DFT (PBE) run on BaZrTe6 [Amm2], +3% biaxial strain in the (001) plane, other dimensions held finished: DOS near EF (about ±0.2 eV) = 0.489 states/eV per atom
DFT (PBE) run on TiCoCuAl [P4mm] finished: DOS near EF (about ±0.2 eV) = 0.733 states/eV per atom, mean carrier speed at the Fermi energy = 2.810 10⁵ m/s, free-carrier plasma energy averaged over all directions = 4.055 eV, unscreened plasma energy in the basal plane = 4.314 eV, Drude plasma frequency for light polarized along c = 3.478 eV, direction-averaged ρλ = 11.42 10⁻¹⁶ Ω m²
DFT (r2SCAN) run on rock-salt aluminum antimonide [Fm-3m] finished: DOS near EF (about ±0.2 eV) = 0.535 states/eV per atom, mean carrier speed at the Fermi energy = 8.766 10⁵ m/s
BLYP run on γ-MoC [P-6m2] finished: DOS near EF (about ±0.2 eV) = 0.235 states/eV per atom, mean carrier speed at the Fermi energy = 5.320 10⁵ m/s